DFT results

Formula, Symmetry, Functional, Net magnetic moment [μB/atom]
BaMgMnN₂, "P4/nmm, No. 129", r²SCAN, 0.00